CuFeSe2 (P-42m) was studied in r2SCAN meta-GGA, where its separation of the two highest valence bands in the VBM spin channel equals 0.11 eV. Within r²SCAN+U, InSnMoO6 (P42nm) is found to have a separation of the two highest valence bands in the VBM spin channel of 0.61 eV. Within r²SCAN+rVV10, TlMnScSe3 (Cmcm) is found to have a separation of the two highest valence bands in the VBM spin channel of 0.08 eV. Within r²SCAN+U+rVV10, CsRbCo2Br8 (P-1) is found to have a separation of the two highest valence bands in the VBM spin channel of 0.00 eV. SrCoZr2N4 (Cmcm) was studied in r2SCAN meta-GGA, where its separation of the two highest valence bands in the VBM spin channel equals 0.00 eV. MgFeF4 (Cmmm) was studied in r²SCAN+U, where its separation of the two highest valence bands in the VBM spin channel equals 2.01 eV. Within r2SCAN meta-GGA, BaLa2IrO6(O2) (P2/m) is found to have a separation of the two highest valence bands in the VBM spin channel of 0.05 eV. Within r²SCAN+rVV10, Cs2Tl2IrO4 (C2/m) is found to have a separation of the two highest valence bands in the VBM spin channel of 0.42 eV.